Computed values

We ran rev-vdW-DF2 on the transition state for diffusion of O into the Si/Ti-terminated C54-TiSi2(131) surface (axes a < b < c, the most weakly bound atom of an adsorbed layer of 5.4 O atoms/nm² (4 per cell), with the others left on the surface, between its most stable site up to 2.15 Å deep and that 2.15 to 4.3 Å deep) and found that its height h of O above the top atoms of the bare surface is -2.44 Å, its shortest O–Si distance is 1.75 Å, its shortest O–Ti distance is 2.00 Å, its distance from O to its nearest O neighbor in the adlayer is 3.69 Å and its Bader charge of the oxygen atom is -1.65 e.